{"formula": "Ge2SeS", "sg": "Pmc21", "xc": "rev-vdW-DF2", "volume [Å³ per atom]": 22.3}